DFT results

## CaO2 (Immm)
HSE06 results
cell volume per atom: 12.8 Å³ per atom

## LiNbO3-type zinc metatitanate (#161)
PET-MAD-S 1.6 (machine-learned potential) results
cell volume per atom: 10.3 Å³ per atom